First-principles data

formula & space group & case & functional & remark & magnetic moment [μB per atom] \\
\hline
rhombohedral NiCo$_2$V (0001) & R$\bar{3}$m & 17.9 Å film & PBEsol & doubtful & 0.24 \\
tetragonal RuBaO$_4$ & I4$_1$/a & - & r2SCAN & not the ground state & 0.33 \\
rhombohedral CrSb$_3$S$_8$ & R$\bar{3}$m & sheet, 1 layer & rev-vdW-DF2 & - & 0.11 \\
tetragonal Co$_3$Ti (100) & I4/mmm & 7.1 Å film & r2SCAN & doubtful & 0.83 \\
hexagonal VTaNa$_2$Se$_4$ (11$\bar{2}$0) & P$\bar{6}$m2 & 8.6 Å film & vdW-DF & - & 0.25 \\
monoclinic RuTl$_2$Cl$_2$Br$_4$ (001) & C2/m & 5.8 Å film & HSE06 & - & 0.22 \\
monoclinic Ni$_2$Ge$_3$O$_8$ & C2/m & - & PBEsol & - & 0.31 \\
orthorhombic Fe$_4$La$_2$AsPN$_2$ & Amm2 & - & LDA & - & 0.83 \\